Calculated properties

Crystal  Symmetry  Method  Remark  ΔE<sub>mix</sub> vs. Fm-3m BP and Fm-3m BN [meV per atom]
B<sub>4</sub>P<sub>3</sub>N  Pm-3m, cubic  MACE-MPA-0 (machine-learned potential)  doubtful: the cell and its end members may not have kept one structure  288.7